Computed values

r2SCAN+rVV10 run on NbOI2-type monolayer of NbOFCl (F above, Cl below), polar initial guess, then relaxed (remark: not checked against measurements; another form is lower than the polar one) finished: min. Nb-O bond length (Nb CN 6) = 1.84 angstrom, longest Nb–O bond length (6-fold coordinated Nb) = 2.01 angstrom, min. Nb-F bond length (Nb CN 6) = 2.10 angstrom, longest Nb–F bond length (6-fold coordinated Nb) = 2.14 angstrom, min. Nb-Cl bond length (Nb CN 6) = 2.41 angstrom, longest Nb–Cl bond length (6-fold coordinated Nb) = 2.49 angstrom